First-principles data

formula & case & theory & remark & result \\
\hline
hydroxylated α-Al2O3(0001), with 15.3 bridging OH per nm² & Al atom (bonded to F and 2 C, and to O of the surface) of intact adsorbed AlMe2F, coverage 0.73 per nm² & r2SCAN ΔSCF on r2SCAN+rVV10 geometries & its lab check passed, but had no case like this & core-level Al 2p3/2 binding-energy shift (relative to the substrate's own line) 0.18 eV; initial-state part of the Al 2p3/2 shift (relative to the substrate's own line) -0.23 eV; final-state (screening) part of the Al 2p3/2 shift (relative to the substrate's own line) 0.41 eV \\
bare NiAl(110) & surface Al atom (bonded to 6 Ni and 3 Al, and to N of the adsorbate; 0.1 Å above the adsorbate-free surface's top heavy atom) beside intact adsorbed benzotriazole, coverage 1.08 per nm² & r2SCAN ΔSCF on r2SCAN+rVV10 geometries & its lab check passed, but had no case like this & core-level Al 2p3/2 binding-energy shift (relative to the substrate's own line) 0.40 eV; initial-state part of the Al 2p3/2 shift (relative to the substrate's own line) 0.48 eV; final-state (screening) part of the Al 2p3/2 shift (relative to the substrate's own line) -0.08 eV \\
bare RuAl(110) surface & surface Al atom (bonded to 6 Ru and 3 Al, and to S of the adsorbate; level with the adsorbate-free surface's top heavy atom) beside reacted H2S (split into S (on Al and Ru) and 2 × H (on Ru)), surface coverage 1.00 nm⁻² & r2SCAN ΔSCF on r2SCAN+rVV10 geometries & its lab check passed, but had no case like this; other products may be lower & core-level Al 2p3/2 binding-energy shift (relative to the substrate's own line) 0.53 eV; initial-state part of the Al 2p3/2 shift (relative to the substrate's own line) 0.64 eV; final-state (screening) part of the Al 2p3/2 shift (relative to the substrate's own line) -0.11 eV \\
bare AlN(10-10) surface & surface Al atom (bonded to 3 N, and to Ru of the adsorbate; 0.2 Å below the adsorbate-free surface's top heavy atom; one of 2 alike) beside intact adsorbed RuCp2, surface coverage 1.08 nm⁻² & HSE06 ΔSCF on r2SCAN+rVV10 geometries & its lab check passed, but had no case like this; partly dissociated, with a bond stretched by over 18% & core-level Al 2p3/2 binding-energy shift (relative to the substrate's own line) 0.84 eV \\
amorphous SiO2 surface at a coverage of 4.1 OH per nm² & Al atom (bonded to 3 C, and to O of the surface) of intact adsorbed AlEt3, surface coverage 0.69 nm⁻² & r2SCAN ΔSCF on r2SCAN+rVV10 geometries & not checked against measurements; one small patch, and a learned potential made the glass; the surface is metastable, as it has a lower form; at best metastable, as a reacted form is lower & core-level Al 2p3/2 binding-energy shift (relative to Al bonded to 3 C in gaseous AlEt3) -1.21 eV; initial-state part of the Al 2p3/2 shift (relative to Al bonded to 3 C in gaseous AlEt3) -0.42 eV; final-state (screening) part of the Al 2p3/2 shift (relative to Al bonded to 3 C in gaseous AlEt3) -0.79 eV \\